compound & space group & case & theory & WF [eV] \\
\hline
CoPt$_7$(110) slab & Fm$\bar{3}$m, cubic & terminated by a half layer of Pt over CoPt$_3$ & r2SCAN & 5.22 \\
TaZn$_2$(10$\bar{1}$0) slab & P6$_3$/mmc, hexagonal & terminated by a half layer of Zn over 2 Zn and Ta$_2$Zn & r2SCAN & 4.49 \\
HfNiAl & P-62m & (0001) surface, ending in Hf3Ni over Ni2Al3 & r2SCAN & 3.75 \\
HfMn2 & P63/mmc & (10-11) surface, ending in half a plane of Hf over 2 Mn & r2SCAN & 4.04 \\